Simulation summary

Crystal	Symmetry	Case	Method	Remark	Result
magnesium monoxide	Fm-3m, No. 225	O_i center, charge -1, spin 1/2, about D3d symmetry, nucleus: Mg with 6 O at 1.85 to 2.25 Å, 1.85 Å from the atom with the most spin, mean of 6 alike	PBEsol on HSE06 geometries	this charge is never the stable one	²⁵Mg quadrupolar coupling constant C_Q -17.8 MHz; Voronoi spin population of the atom -0.001 electrons
alpha-aluminum(III) oxide	-	H_i–Mg_Al pair, charge +2, spin 1, about C1 symmetry, nucleus: Mg with 6 O at 1.89 to 2.18 Å, part of the defect, 3.32 Å from the atom with the most spin	HSE06	-	²⁵Mg quadrupolar coupling constant C_Q 12.1 MHz; electric field gradient asymmetry parameter 0.21; Voronoi spin population of the atom -0.001 electrons
β-trisilicon tetranitride	-	Mg_Si center, charge -1, spin 1/2, about Cs symmetry, nucleus: Mg with 4 N at 1.93 to 2.01 Å, part of the defect, 2.01 Å from the atom with the most spin	HSE06	-	²⁵Mg quadrupolar coupling constant C_Q 8.84 MHz; electric field gradient asymmetry parameter 0.57; Voronoi spin population of the atom -0.001 electrons; spin-up minus spin-down s occupation in the atom's PAW sphere -0.001 electrons; p-projected spin magnetization within the atom's PAW sphere -0.002 electrons
alpha-quartz SiO2	P3221	B on Si's site next to Mg on Si's site, charge -2, spin 1/2, about C1 symmetry, nucleus: Mg with 4 O at 1.87 to 2.00 Å, part of the defect, 2.0 Å from the atom with the most spin	PBEsol on HSE06 geometries	-	²⁵Mg quadrupolar coupling constant C_Q 8.46 MHz; Voronoi spin population of the atom -0.002 electrons
indium gallium zinc oxide	P2/m, No. 10	V_Zn–Mg_Zn pair, Ga and Zn ordered in rows, charge -1, spin 1/2, about C1 symmetry, nucleus: Mg with 5 O at 1.98 to 2.09 Å, part of the defect, 4.02 Å from the atom with the most spin	r2SCAN on HSE06 geometries	this charge is never the stable one	²⁵Mg quadrupolar coupling constant C_Q -4.33 MHz; Voronoi spin population of the atom 0.000 electrons
4H-SiC	P63mc	Mg on Si's site next to interstitial H, 4H polytype, charge +1, spin 1, on the quasi-cubic site of Si, about Cs symmetry, nucleus: Mg with 4 C at 2.10 to 2.16 Å, part of the defect, 2.13 Å from the atom with the most spin	HSE06	-	²⁵Mg quadrupolar coupling constant C_Q -4.26 MHz; electric field gradient asymmetry parameter 0.56; Voronoi spin population of the atom 0.092 electrons; spin-up minus spin-down s occupation in the atom's PAW sphere -0.010 electrons; p-projected spin magnetization within the atom's PAW sphere 0.035 electrons; d-orbital spin population in the atom's PAW sphere 0.014 electrons
beta-gallium sesquioxide	-	Mg_Ga center, charge 0, spin 1/2, on the Ga site with 6 O at a mean 2.00 Å, about C1 symmetry, nucleus: Mg with 6 O at 1.98 to 2.15 Å, part of the defect, 2.15 Å from the atom with the most spin	HSE06	-	²⁵Mg quadrupolar coupling constant C_Q 7.13 MHz; electric field gradient asymmetry parameter 0.67; Voronoi spin population of the atom -0.004 electrons; spin-up minus spin-down s occupation in the atom's PAW sphere -0.001 electrons; p-projected spin magnetization within the atom's PAW sphere -0.001 electrons
monoclinic hafnium(IV) oxide	-	V_O–Mg_Hf pair, charge +1, spin 1/2, on the O site with 3 Hf at a mean 2.08 Å, about C1 symmetry, nucleus: Mg with 6 O at 2.07 to 2.18 Å, part of the defect, 2.18 Å from the atom with the most spin	PBEsol on HSE06 geometries	this charge is never the stable one	²⁵Mg quadrupolar coupling constant C_Q -7.26 MHz; Voronoi spin population of the atom -0.003 electrons
diamond cubic Si	Fd-3m	Mg on Si's site, charge 0, spin 1, about C3v symmetry, nucleus: Mg with 4 Si at 2.49 to 2.61 Å, part of the defect, 2.58 Å from the atom with the most spin	PBEsol on HSE06 geometries	rough, as it's sensitive to the k-mesh	²⁵Mg quadrupolar coupling constant C_Q -9.64 MHz